r²SCAN gives cubic perovskite GeTiO3 a lowest optical phonon frequency at Γ (imaginary shown as negative) of -255.8 1/cm.